Task: estimate the PBE+D3(BJ) result for triclinic TaW₂MoS₈ in P1, #1.
Answer: alloy formation enthalpy from the Cm parent compounds W₃MoS₈ and Ta₃MoS₈ -1.388 meV/atom

Q: What does GGA-PBE give for monoclinic Ta₂WMoS₈ in Cm, #8 (remark: doubtful: it includes the strain energy of another functional's geometry)?
A: The alloy formation enthalpy from the Cm parent compounds W₃MoS₈ and Ta₃MoS₈ is 6.432 meV/atom.